Calculated properties

At the r2SCAN meta-GGA level, Ba2LuBiO6 in R-3 shows a density of 8.09 g/cm³, an energy above competing phases of -98 meV/atom and a cohesive energy of 5.45 eV/atom.
According to DFT (PBE), AsCaMn in #129 has a density of 4.74 g/cm³, an energy above competing phases of 131 meV/atom, a cohesive energy of 3.53 eV/atom and a states at Fermi level of 0.43 per eV per atom.
According to r²SCAN+D4, Cl7HNSi in #1 has a density of 1.91 g/cm³ and an energy above competing phases of 204 meV/atom.
At the DFT (PBE) level, Cs2MoO4 in #12 shows a density of 4.14 g/cm³ and a cohesive energy of 5.03 eV/atom. In the lab, Cs2MoO4 (orthorhombic, Pnma) shows a density of 4.36 g/cm³ (ceramic, 298 K, theoretical density from X-ray lattice parameters, powder XRD).
At the r2SCAN meta-GGA level, CrH5K3 in #123 shows a density of 1.66 g/cm³ and a cohesive energy of 2.09 eV/atom.
At the r²SCAN+rVV10 level, RbTbZn2S4 in P-3m1 shows a density of 4.50 g/cm³ and an energy above competing phases of 73 meV/atom.
At the r²SCAN+U level, Ba2NiAsO6 in R-3m shows a density of 6.43 g/cm³.
At the r²SCAN+rVV10 level, CsGaTe2 in #15 shows a density of 4.79 g/cm³, an energy above competing phases of 30 meV/atom and a cohesive energy of 3.07 eV/atom.
According to DFT (PBEsol), Ga3Li14Sr2 in #155 has a density of 2.05 g/cm³ and a states at Fermi level of 0.48 per eV per atom.
At the DFT (PBE) level, tetragonal CsO4Re in #88 (NM calculation) shows a density of 4.60 g/cm³ and a cohesive energy of 5.47 eV/atom. Experimentally, CsO4Re (orthorhombic H0_4, Pnma) has a density of 4.99 g/cm³.
At the r²SCAN+U level, Rb2NiMnCl6 in P4/mmm shows a density of 3.38 g/cm³ and an energy above competing phases of 24 meV/atom.
According to r2SCAN meta-GGA, BLiO6Si2 in #5 has a density of 2.66 g/cm³, an energy above competing phases of 43 meV/atom and a cohesive energy of 6.22 eV/atom.